{"formula": "amorphous ZrO2–crystalline Ta3TiN4 interface, interfacial oxygen 7 nm⁻²", "xc": "r2SCAN", "remark": "a learned potential made the glass", "work function of the metal surface exposed by separating the interface [eV]": 6.703}
{"formula": "monoclinic La2SiO5 (010) with a half-Heusler YNiSb (100) overlayer", "xc": "r²SCAN+rVV10", "work per unit area to separate the interface into two free surfaces [J m-2]": 0.90, "shortest nearest-neighbour distance across the interface [angstrom]": 1.91, "interface dipole (ID) [eV]": 0.90}